r²SCAN+rVV10 + transition-state theory with a kT/h prefactor predicts that a normal near-interface Si-O bond in the o-Hf0.5Zr0.5O2(100) on a-SiO2 system (0.1 Å into the amorphous SiO2 from interface 2, total charge 0, reaction: among the atoms of Si-O + H2, a step that breaks Si-O and H-H and forms Zr-O, Si-H and O-H) (remark: one path at one site in one model; a more direct path may be much lower; not checked against measurements) has a log10 of the zero-point-corrected forward rate per second (at 125 °C) of -22.4, a log10 of the zero-point-corrected forward rate per second (at 400 °C) of -7.8, a log10 of the zero-point-corrected reverse rate per second (at 125 °C) of 4.1 and a log10 of the zero-point-corrected reverse rate per second (at 400 °C) of 7.9. LC-ωPBE + transition-state theory with a kT/h prefactor predicts that a dangling bond on a Ge atom back-bonded to three O atoms near the interface between nitrided GeO2 and Ge(001) (5.1 Å into the amorphous GeO2 from interface 1, total charge 0, reaction: Ge• + H2O → Ge-OH + H) (remark: one path at one site in one model; the released atom ends up bonded, not free; an end point may not be fully relaxed; more than one step, with one saddle converged; not checked against measurements) has a log10 of the zero-point-corrected forward rate per second (at 125 °C) of -5.8 and a log10 of the zero-point-corrected forward rate per second (at 400 °C) of 2.1. LC-ωPBE + transition-state theory with a kT/h prefactor predicts that the •Ga≡As3 defect near the HfO2/GaAs(110) interface (1.0 Å into the GaAs from interface 2, the lower (110) face of GaAs against HfO2, total charge 0, reaction: Ga• + H2O → Ga-OH + H) (remark: one path at one site in one model; the dangling bond's spin starts on another atom; the released atom ends up bonded, not free; the reactants have a lower arrangement; not checked against measurements) has a log10 of the zero-point-corrected forward rate per second (at 125 °C) of 8.3 and a log10 of the zero-point-corrected forward rate per second (at 400 °C) of 10.4. r²SCAN + transition-state theory with a kT/h prefactor predicts that an As dangling-bond centre with one As, one Ga and one In neighbour near the interface of Al2O3 and As-terminated In0.5Ga0.5As(001) (1.3 Å into the In0.5Ga0.5As from interface 1, the upper As-terminated (001) face of In0.5Ga0.5As against Al2O3, total charge 0, reaction: As-H → bare As + H on a nearby anion) (remark: one path at one site in one model; not checked against measurements) has a log10 of the zero-point-corrected forward rate per second (at 125 °C) of -8.9 and a log10 of the zero-point-corrected forward rate per second (at 400 °C) of 0.2. r²SCAN + transition-state theory with a kT/h prefactor gives a regular Si–Si linkage near the (001) Si/SiO2 interface (model #2) (1.9 Å into the Si from interface 1, total charge 0, reaction: Si-Si + HF → Si-F + H-Si) (remark: one path at one site in one model; an end point may not be fully relaxed; the reactants have a lower arrangement; not checked against measurements) a log10 of the zero-point-corrected forward rate per second (at 125 °C) of -4.2 and a log10 of the zero-point-corrected forward rate per second (at 400 °C) of 3.0. RPBE + transition-state theory with a kT/h prefactor gives a Si dangling bond (backed by three Si) near the interface of Al2O3 on Si(001) (0.5 Å into the Si from interface 2, the lower (001) face of Si against Al2O3, total charge 0, reaction: Si-H + H′2 → Si-H′ + HH′) (remark: one path at one site in one model; the same calculation in HSE06 missed its lab check) a log10 of the zero-point-corrected forward rate per second (at 125 °C) of -17.1, a log10 of the zero-point-corrected forward rate per second (at 400 °C) of -4.6, a log10 of the zero-point-corrected reverse rate per second (at 125 °C) of -16.0 and a log10 of the zero-point-corrected reverse rate per second (at 400 °C) of -3.9. HSE06 + transition-state theory with a kT/h prefactor predicts that an N vacancy near the interface of pseudomorphic Al0.25Ga0.75N on GaN(0001) (1.6 Å into the GaN from interface 1, the Ga face, (0001), of GaN against Al0.25Ga0.75N, total charge +2, reaction: H in the N vacancy → the vacancy + H on a nearby anion) (remark: one path at one site in one model; an end point may not be fully relaxed; not checked against measurements) has a log10 of the zero-point-corrected forward rate per second (at 125 °C) of -16.9, a log10 of the zero-point-corrected forward rate per second (at 400 °C) of -4.5, a log10 of the zero-point-corrected reverse rate per second (at 125 °C) of 2.4 and a log10 of the zero-point-corrected reverse rate per second (at 400 °C) of 6.9. HISS + transition-state theory with a kT/h prefactor gives a Si dangling bond (backed by two Si and one O) near the interface of HfO2 on Si(001) (0.6 Å into the Si from interface 2, the lower (001) face of Si against HfO2, total charge -1, reaction: Si-H → H in one of that atom's back bonds) (remark: one path at one site in one model; a carrier stays in the bands, so the reacting atoms have another charge; the same calculation in HSE06 missed its lab check) a log10 of the zero-point-corrected forward rate per second (at 125 °C) of -15.3 and a log10 of the zero-point-corrected forward rate per second (at 400 °C) of -3.5. HSE06 + transition-state theory with a kT/h prefactor predicts that non-defect Si-O bond near the interface of a-SiO2 covered by a-HfO2 (1.3 Å into the amorphous SiO2 from interface 1, total charge 0, reaction: among the atoms of Si-O + HCl, a step that breaks Cl-H and forms O-H and Si-Cl) (remark: one path at one site in one model; a more direct path may be much lower; more than one step, with one saddle converged; not checked against measurements) has a log10 of the zero-point-corrected forward rate per second (at 125 °C) of -20.5 and a log10 of the zero-point-corrected forward rate per second (at 400 °C) of -6.6. HSE06 + transition-state theory with a kT/h prefactor gives a regular N atom near the interface of Si3N4 on Si(001) (2.0 Å into the amorphous Si3N4 from interface 2, total charge +1, reaction: H in a bond of the channel → H on the interface's N) (remark: one path at one site in one model; not checked against measurements) a log10 of the zero-point-corrected forward rate per second (at 125 °C) of -12.7, a log10 of the zero-point-corrected forward rate per second (at 400 °C) of -2.0, a log10 of the zero-point-corrected reverse rate per second (at 125 °C) of -9.0 and a log10 of the zero-point-corrected reverse rate per second (at 400 °C) of 0.2. r²SCAN+rVV10 + transition-state theory with a kT/h prefactor gives Si_2O≡Si dangling bond near the Si(001)/HfSiO4 interface (0.6 Å into the Si from interface 2, the lower (001) face of Si against HfSiO4, total charge 0, reaction: Si-H + HF → Si-F + H2) (remark: one path at one site in one model; an end point may not be fully relaxed; more than one step, with one saddle converged; HSE06 and r2SCAN have different tops; not checked against measurements) a log10 of the zero-point-corrected forward rate per second (at 125 °C) of -3.6, a log10 of the zero-point-corrected forward rate per second (at 400 °C) of 3.4, a log10 of the zero-point-corrected reverse rate per second (at 125 °C) of -15.1 and a log10 of the zero-point-corrected reverse rate per second (at 400 °C) of -3.4. RPBE + transition-state theory with a kT/h prefactor gives a dangling bond of O3≡Si• type near the SiO2/Si0.75Ge0.25(110) interface (Si0.75Ge0.25 strained to Si) (4.3 Å into the amorphous SiO2 from interface 2, total charge 0, reaction: Si-F + H2O → Si-OH + HF) (remark: one path at one site in one model; not checked against measurements) a log10 of the zero-point-corrected forward rate per second (at 125 °C) of -1.0, a log10 of the zero-point-corrected forward rate per second (at 400 °C) of 4.9, a log10 of the zero-point-corrected reverse rate per second (at 125 °C) of 5.0 and a log10 of the zero-point-corrected reverse rate per second (at 400 °C) of 8.5. RPBE + transition-state theory with a kT/h prefactor predicts that an unsaturated bond on a Ga atom bonded to three N atoms, close to the interface of SiO2 on the polar faces of Al0.25Ga0.75N (0.6 Å into the Al0.25Ga0.75N from interface 1, the metal face, (0001), of Al0.25Ga0.75N against SiO2, total charge 0, reaction: among the atoms of Ga-H + H2O, a step that breaks Ga-H and O-H and forms Ga-O and H-H) (remark: one path at one site in one model; a more direct path may be much lower; not checked against measurements) has a log10 of the zero-point-corrected forward rate per second (at 125 °C) of 3.0 and a log10 of the zero-point-corrected forward rate per second (at 400 °C) of 7.3. HSE06 + transition-state theory with a kT/h prefactor predicts that an N dangling bond (backed by two Si) near the interface of Si3N4 on the polar faces of Al0.25Ga0.75N (4.8 Å into the amorphous Si3N4 from interface 2, the N face, (000-1), of Al0.25Ga0.75N against Si3N4, total charge 0, reaction: N-H + H′2 → N-H′ + HH′) (remark: one path at one site in one model; more than one step, with one saddle converged; HSE06 and r2SCAN have different tops; not checked against measurements) has a log10 of the zero-point-corrected forward rate per second (at 125 °C) of 1.6, a log10 of the zero-point-corrected forward rate per second (at 400 °C) of 6.4, a log10 of the zero-point-corrected reverse rate per second (at 125 °C) of 1.6 and a log10 of the zero-point-corrected reverse rate per second (at 400 °C) of 6.4. r²SCAN+rVV10 + transition-state theory with a kT/h prefactor gives an O vacancy near the interface of SiO2 on the polar faces of GaN (3.0 Å into the amorphous SiO2 from interface 1, the Ga face, (0001), of GaN against SiO2, total charge 0, reaction: Si-Si + H2O → Si-OH + H-Si) (remark: one path at one site in one model; may include a change elsewhere in the stack; not checked against measurements) a log10 of the zero-point-corrected forward rate per second (at 125 °C) of 2.1, a log10 of the zero-point-corrected forward rate per second (at 400 °C) of 6.8, a log10 of the zero-point-corrected reverse rate per second (at 125 °C) of -8.6 and a log10 of the zero-point-corrected reverse rate per second (at 400 °C) of 0.4. r²SCAN+rVV10 + transition-state theory with a kT/h prefactor predicts that an O vacancy near the interface of a-SiO2 on ML MoS2 (3.2 Å into the amorphous SiO2 from interface 1, total charge +1, reaction: Si-H-Si → Si-Si + H on a nearby anion) (remark: one path at one site in one model; not checked against measurements) has a log10 of the zero-point-corrected forward rate per second (at 125 °C) of -14.3 and a log10 of the zero-point-corrected forward rate per second (at 400 °C) of -3.0. HSE06 + transition-state theory with a kT/h prefactor predicts that a Ge dangling bond with three Ge back-bonds in the near-interface region of Ge(001) covered by SiO2 (1.1 Å into the Ge from interface 2, total charge 0, reaction: Ge• + HF → Ge-F + H) (remark: one path at one site in one model; a route with other bond changes is lower; not checked against measurements) has a log10 of the zero-point-corrected forward rate per second (at 125 °C) of -13.5, a log10 of the zero-point-corrected forward rate per second (at 400 °C) of -2.5, a log10 of the zero-point-corrected reverse rate per second (at 125 °C) of 6.9 and a log10 of the zero-point-corrected reverse rate per second (at 400 °C) of 9.6. r²SCAN+rVV10 + transition-state theory with a kT/h prefactor predicts that an O dangling bond (backed by two Al) near the interface of amorphous Al2O3 on monolayer WSe2 (1.3 Å into the amorphous Al2O3 from interface 1, total charge 0, reaction: O-H + H′2 → O-H′ + HH′) (remark: one path at one site in one model; not checked against measurements) has a log10 of the zero-point-corrected forward rate per second (at 125 °C) of 4.3, a log10 of the zero-point-corrected forward rate per second (at 400 °C) of 8.1, a log10 of the zero-point-corrected reverse rate per second (at 125 °C) of 4.3 and a log10 of the zero-point-corrected reverse rate per second (at 400 °C) of 8.1. HSE06 + transition-state theory with a kT/h prefactor predicts that a Si dangling bond (backed by three N) near the SiO2/Si3N4 interface (6.8 Å into the amorphous Si3N4 from interface 1, total charge 0, reaction: Si-H → bare Si + H on a nearby anion) (remark: one path at one site in one model; not checked against measurements) has a log10 of the zero-point-corrected forward rate per second (at 125 °C) of -19.8, a log10 of the zero-point-corrected forward rate per second (at 400 °C) of -6.2, a log10 of the zero-point-corrected reverse rate per second (at 125 °C) of 5.0 and a log10 of the zero-point-corrected reverse rate per second (at 400 °C) of 8.5. HSE06 + transition-state theory with a kT/h prefactor gives near-interfacial V_O in an amorphous La2O3/SiO2 bilayer, both layers amorphous (5.9 Å into the amorphous SiO2 from interface 1, total charge 0, reaction: Si-Si + H2 → Si-H + H-Si) (remark: one path at one site in one model; not checked against measurements) a log10 of the zero-point-corrected forward rate per second (at 125 °C) of -13.1, a log10 of the zero-point-corrected forward rate per second (at 400 °C) of -2.2, a log10 of the zero-point-corrected reverse rate per second (at 125 °C) of -18.5 and a log10 of the zero-point-corrected reverse rate per second (at 400 °C) of -5.5. r²SCAN + transition-state theory with a kT/h prefactor gives an As dangling-bond defect (two Ga back bonds) in the near-interface region of the Al2O3/GaAs(001) stack with As-terminated GaAs (0.7 Å into the GaAs from interface 1, the upper As-terminated (001) face of GaAs against Al2O3, total charge 0, reaction: among the atoms of As-H + H2O, a step that breaks As-H and O-H and forms As-As, Al-O and H-H) (remark: one path at one site in one model; a more direct path may be much lower; not checked against measurements) a log10 of the zero-point-corrected forward rate per second (at 125 °C) of 10.6, a log10 of the zero-point-corrected forward rate per second (at 400 °C) of 11.8, a log10 of the zero-point-corrected reverse rate per second (at 125 °C) of 0.5 and a log10 of the zero-point-corrected reverse rate per second (at 400 °C) of 5.8. RPBE + transition-state theory with a kT/h prefactor predicts that a silicon dangling bond back-bonded to three carbon atoms near the interface of Al2O3 with the (0001) face of 4H-SiC (0.9 Å into the 4H-SiC from interface 1, the Si face, (0001), of 4H-SiC against Al2O3, total charge 0, reaction: Si-H + H′2 → Si-H′ + HH′) (remark: one path at one site in one model; the same calculation in HSE06 missed its lab check) has a log10 of the zero-point-corrected forward rate per second (at 125 °C) of -7.7, a log10 of the zero-point-corrected forward rate per second (at 400 °C) of 1.0, a log10 of the zero-point-corrected reverse rate per second (at 125 °C) of -7.4 and a log10 of the zero-point-corrected reverse rate per second (at 400 °C) of 1.1. HISS + transition-state theory with a kT/h prefactor gives a dangling bond on a Ge atom back-bonded to two Ge and one Si, near the interface between SiO2 and unstrained Si0.25Ge0.75(001) (0.5 Å into the Si0.25Ge0.75 from interface 2, total charge 0, reaction: Ge-H → bare Ge + H in a nearby bond) (remark: one path at one site in one model; more than one step, with one saddle converged; the same calculation in HSE06 missed its lab check) a log10 of the zero-point-corrected forward rate per second (at 125 °C) of -16.5 and a log10 of the zero-point-corrected forward rate per second (at 400 °C) of -4.3. RPBE + transition-state theory with a kT/h prefactor gives a Si DB with three C nearest neighbours near the interface of SiO2/4H-SiC, polar faces (0.8 Å into the 4H-SiC from interface 1, the Si face, (0001), of 4H-SiC against SiO2, total charge 0, reaction: among the atoms of Si-H + H2S, a step that breaks Si-H and S-H and forms Si-H, Si-S and O-H) (remark: one path at one site in one model; a more direct path may be much lower; not checked against measurements) a log10 of the zero-point-corrected forward rate per second (at 125 °C) of -1.7, a log10 of the zero-point-corrected forward rate per second (at 400 °C) of 4.5, a log10 of the zero-point-corrected reverse rate per second (at 125 °C) of 8.6 and a log10 of the zero-point-corrected reverse rate per second (at 400 °C) of 10.6.